DFT results

We ran r²SCAN with HSE06 band edges on a substitutional Ca impurity at the Y site in orthorhombic Y2S3 [No. 62] (growth environment most conducive to this defect, lattice site 4c (0.19, 0.25, 0.5)) (remark: further charges may be stable) and found that its E_f(q = -1, E_F = E_VBM) is 1.47 eV. We ran r²SCAN with HSE06 band edges on a substitutional F impurity at the Se site in orthorhombic Ag3PSe4 [No. 31] (4b (0.23 0.64 0.5), allowed μ_i giving the lowest defect E_form) and found that its E_f(q = +1, E_F = E_VBM) is 0.45 eV and its E_f(q = -1, E_F = E_VBM) is 3.00 eV.